1. parallel bilayer GaSe-type AlTe, AbbA BccB to AbbA CaaC sliding pathway, stacking written from the bottom layer up, anion sites capitalized: r2SCAN+rVV10 (remark: this method missed its lab check) width of a shear domain wall (Frenkel-Kontorova model) 4.44 nm
2. AbbA BccB → AbbA CaaC sliding of GaSe-type In2SeTe (Se-In-In-Te from the bottom) on GaSe-type In2SeTe (Te-In-In-Se from the bottom), stacking written from the bottom layer up, anion sites capitalized: DFT-LDA (remark: the same calculation in r2SCAN+rVV10 missed its lab check) width of a shear domain wall (Frenkel-Kontorova model) 2.87 nm
3. a bilayer of α-In2Se3-type In2S3 (fourfold side up) on α-In2Se3-type In2S3 (fourfold side down) sliding from AbBcA BaCcB to AbBcA CbAaC stacking, at +2% biaxial strain, sites lettered from the bottom, anions in capitals: DFT-LDA (remark: the same calculation in r2SCAN+rVV10 missed its lab check) width of a shear domain wall (Frenkel-Kontorova model) 2.99 nm